DFT results

orthorhombic holmium orthoferrite (HoFeO3) (space group Pnma, #62) by r²SCAN+U (remark: 4f moments left out) -> net magnetic moment μ 0.00 μB/atom; vs experiment: saturation moment per atom 0.0082 μB (orthoferrite, in a saturating field, weak ferromagnetic moment of canted antiferromagnet)
orthorhombic LiSr4Ag3 (space group Pmm2, #25) by r²SCAN+rVV10 -> net magnetic moment μ 0.00 μB/atom
monoclinic Cu2ZnSiTeS3 (space group Cm, #8) by DFT-HSE06 -> net magnetic moment μ 0.00 μB/atom
rhombohedral germanium telluride by optB86b-vdW -> net magnetic moment μ 0.00 μB/atom